DFT results

Crystal & System & Functional & Remark & Result \\
\hline
amorphous multicomponent oxide with In, Ga and Zn cations in a mole ratio of 1:2:1 & O atom (bonded to 3 Ga; 3.09 Å from the defect) at interstitial H (charge +1; as a hydroxyl; nearest metals Ga at 2.5 Å, Ga at 2.5 Å, Zn at 2.9 Å, In at 3.0 Å and In at 3.9 Å) & r2SCAN meta-GGA & not checked against measurements; a learned potential made the glass; without the cell's charged background, about 0.2 eV higher per unit of positive charge; with the core hole its sign may differ & initial-state O 1s binding-energy shift (relative to its element's mean in the defect-free film) 0.35 eV; initial-state O 1s binding-energy shift (relative to the same atom without the defect) -0.08 eV \\
amorphous ternary oxide containing gallium and zinc in a mole ratio of 5 to 1 & H atom (no metal; nearest O at 2.08 and 2.44 Å) with the most spin in its sphere at interstitial H (charge 0; as unbonded H; nearest metals Zn at 2.4 Å, Ga at 2.6 Å, Ga at 2.7 Å, Ga at 2.7 Å and Ga at 2.8 Å) & r2SCAN meta-GGA & a learned potential made the glass; this form is never the stable one in HSE06 & isotropic ¹H hyperfine coupling 1252 MHz; principal ¹H hyperfine value (smallest in size) 1248 MHz; principal ¹H hyperfine value (middle in size) 1254 MHz; principal ¹H hyperfine value (largest in size) 1255 MHz \\
lone hydrogen adatom on monolayer WS$_2$ & - & r²SCAN+rVV10 & this method missed its lab check on barriers & hopping diffusion barrier in the easiest direction 0.324 eV \\
single H adatom on clean RuAl(110) & - & transition-state theory on RPBE with rev-vdW-DF2's prefactor & the same calculation in r2SCAN+rVV10 missed its lab check on barriers & rate per path of hopping in the easiest direction (25 °C) 3.7e+07 s⁻¹; rate per path of hopping in the easiest direction (100 °C) 5.3e+08 s⁻¹; rate per path of hopping in the easiest direction (250 °C) 1.1e+10 s⁻¹; rate per path of hopping in the easiest direction (400 °C) 6.4e+10 s⁻¹ \\